With r²SCAN+rVV10, we obtain for MoSnSSe3 in Cm, monoclinic a calculated E_g of 0.0 eV.
With LDA (VWN), we obtain for DySH in P-6m2, hexagonal a total magnetic moment per atom of 1.7 μ_B/atom.
Calculations on α-B2O3 in P3121, trigonal (P31 before optimization) with SCAN yield a calculated E_g of 7.3 eV. When it is measured, the band gap is 9.0 eV (α, hexagonal).
With PBEsol+SOC, we obtain for VPt3 in Pm-3m (at 6 GPa) a total magnetic moment per atom of 0.3 μ_B/atom. Experiment gives VPt3 (Cu3Au type, Pm-3m) at ambient pressure a saturation moment per atom of 0.0253 μB (atomically ordered).
With PET-OMat-S (machine-learned potential), we obtain for Nb4W5Co in P4/mmm, tetragonal an incompressibility of 232 GPa.
With LDA, we obtain for VWZr2C4 in R-3m, rhombohedral (remark: doubtful: it includes the strain energy of another functional's geometry) a ΔH_f of -0.6 eV/atom.
Calculations on Lu3Si in Pm-3m with PBEsol yield an average DOS within approximately ±0.4 eV of the Fermi level of 0.943 states/eV per atom.
With HSEsol, we obtain for Zr2TiV6Mn3 in Immm, orthorhombic (-1% uniaxial deformation along [001]) an average DOS within approximately ±0.4 eV of the Fermi level of 0.735 states/eV per atom.
Calculations on ordered In0.2Al0.8P0.2Sb0.8 in I-4, tetragonal (under 1.5 GPa) with M05 yield a calculated E_g of 2.5 eV.
Calculations on HfNb2Pd15Si3 in Cmmm, orthorhombic (+1.6% uniaxial deformation along [010]) with PET-OMAD-S (machine-learned potential) yield a strain energy per atom of 2.505 meV atom⁻¹ and a σ (uniaxial, tension positive) of 3.242 GPa.
With r2SCAN, we obtain for Ta2W7 in P-3m1, trigonal an atomic volume of 16 Å3/atom.
With PET-MAD-S 1.6 (machine-learned potential), we obtain for Pd2C in I4/mcm a min. optical phonon freq. at Γ (imag. as negative) of -271.6 cm-1.